Computed values

When A15 niobium stannide (biaxially strained by +1% in the (001) plane) is calculated with r²SCAN, the electronic DOS in a window of about ±0.2 eV centered on the Fermi energy is 1.252 states/eV per atom and the mean in-plane stress (negative in compression) is 1.673 GPa.